First-principles data

At the DFT-HSE06 level, NaK2Rb2F5 (C2/m) shows a computed smallest direct gap of 7.919 eV. According to DFT-HSE06, GaAl2PSb2 (P3m1) (ε_biax = +1.2% in the (0001) plane) has a computed smallest direct gap of 0.184 eV. At the PBE0-1/3 level, Ba2Zn2AsSbF2 (P4mm) (-1.5% strain along the [100] axis, no transverse cell relaxation) shows a computed smallest direct gap of 1.667 eV. According to GW (G0W0 from HSE06), thallium bismuth selenide (R3m) has a computed smallest direct gap of 0.997 eV. According to optB86b-vdW, rhombohedral BTO (+1.5% [11-20] uniaxial strain) has a computed smallest direct gap of 2.563 eV. As measured, unstrained BaTiO3 (tetragonal, P4mm) has a smallest direct gap of 3.05 eV (single crystal, 298 K, from k^2 extrapolation, optical absorption edge). At the DFT-PBEsol level, Mg2CuGaSe4 (I-42m) (+2.4% uniaxial strain along [110]) shows a computed smallest direct gap of 0.874 eV. According to RS-DDH, wurtzite SiGe has a computed smallest direct gap of 0.914 eV. According to DFT-HSE06, ZnCd2Al2Se6 (P1) has a computed smallest direct gap of 2.529 eV.